Simulation summary

gaseous CrOCl4, name: tetrachlorooxochromium; G0W0@ωB97X-D3(BJ)//ωB97X-D3(BJ) (remark: not checked against measurements; spin-contaminated); binding energy of occupied level 7 (counted from the highest, with levels of like energy grouped): 12.3 eV; binding energy of occupied level 8 (counted from the highest, with levels of like energy grouped): 12.5 eV; binding energy of occupied level 9 (counted from the highest, with levels of like energy grouped): 12.5 eV; binding energy of occupied level 10 (counted from the highest, with levels of like energy grouped): 13.4 eV; binding energy of occupied level 11 (counted from the highest, with levels of like energy grouped): 13.5 eV; binding energy of occupied level 12 (counted from the highest, with levels of like energy grouped): 13.5 eV
W (wolfram) (Im-3m), manganese impurity atom on the (110) facet, unreconstructed, with the step along [1-11], on the vicinal (5 4 -1) surface with terraces 11.6 Å wide, one Mn per 8.2 Å of step, with Mn in place of a top-layer W atom in the terrace's middle; PBEsol; height above the unrelaxed terrace: -0.18 Å; shortest Mn-W distance: 2.60 Å